Computed values

amorphous InGaZnO4 of low density (5.24 g/cm³), O atom (bonded to 2 In and 2 Zn; 3.08 Å from the defect) at an O vacancy (charge 0; the missing O was bonded to 2 In and 1 Ga; nearest metals In at 1.7 Å, In at 1.8 Å, Ga at 2.2 Å, Ga at 2.9 Å and In at 3.4 Å) | LAK on r2SCAN geometries (remark: such values missed their lab check; a learned potential made the glass) | ¹⁷O quadrupole coupling constant (C_Q): 2.78 MHz